First-principles data

1. Sn$_4$NiPd [P4/mmm, no. 123], uniaxially strained by +0.75% along [001]: r2SCAN density of states N(E) averaged over approximately E$_F$ ± 0.2 eV 0.386 states/eV per atom, strain energy 0.309 meV atom⁻¹, uniaxial normal stress (compression negative) 0.758 GPa
2. ordered Cd$_{0.5}$Hg$_{0.5}$Se$_{0.25}$Te$_{0.75}$ [R$\bar{3}$m, no. 166]: BEEF-vdW (remark: doubtful) density of states N(E) averaged over approximately E$_F$ ± 0.2 eV 0.564 states/eV per atom
3. Zn$_2$AuCdY$_4$ [Pmm2, no. 25], +2.25% biaxial (100) strain at constant perpendicular cell length: PBEsol density of states N(E) averaged over approximately E$_F$ ± 0.2 eV 0.904 states/eV per atom, strain energy 10.25 meV atom⁻¹, average of the two in-plane principal stresses (tension taken as positive) 3.227 GPa
4. Au$_4$Mo [I4/m, no. 87]: vdW-DF2 density of states N(E) averaged over approximately E$_F$ ± 0.2 eV 1.269 states/eV per atom
5. ZrIr7 [Fm-3m], +2% uniaxial strain along [110]: r2SCAN density of states N(E) averaged over approximately E$_F$ ± 0.2 eV 0.713 states/eV per atom, strain energy 8.911 meV atom⁻¹, uniaxial normal stress (compression negative) 9.333 GPa
6. LiPd$_2$Sc [Fm$\bar{3}$m, no. 225]: AM05 density of states N(E) averaged over approximately E$_F$ ± 0.2 eV 0.499 states/eV per atom, Fermi-surface average of v$_F$ 5.252 10⁵ m/s
7. CoNbZrSi$_2$ [I$\bar{4}$m2, no. 119]: WC density of states N(E) averaged over approximately E$_F$ ± 0.2 eV 0.725 states/eV per atom, spin polarization P close to the Fermi level -6.46 %, highest spin moment of any atom 1.080 μ_B
8. Co3Pd2Pt3 [P3m1]: HSE03 density of states N(E) averaged over approximately E$_F$ ± 0.2 eV 0.588 states/eV per atom, spin polarization P close to the Fermi level -52.36 %, highest spin moment of any atom 2.324 μ_B